DFT results

Bis(ethylcyclopentadienyl)ruthenium adsorbed on a full inhibitor layer of 1,3-dimethylimidazol-2-ylidene (bound by IMe + H* → C5H9N2*; 0.7 per nm²) on methyl-functionalized amorphous SiO2 (model of SiOCH) with 2.8 Si-CH3/nm² and 1.4 OH/nm² (1.45 nm² supercell) was studied in transition-state theory on HSE06-D3(BJ)//r²SCAN+rVV10 (remark: not checked against measurements; one patch of a glass that a learned potential made; the slab may have a lower form; with estimated vibrations), where its Arrhenius activation energy for molecular desorption (250 °C) equals 0.87 eV, its log10 of the first-order rate constant for molecular desorption in s⁻¹ at 150 °C equals 7.8, its log10 of the first-order rate constant for molecular desorption in s⁻¹ at 250 °C equals 9.8 and its log10 of the first-order rate constant for molecular desorption in s⁻¹ at 350 °C equals 11.2.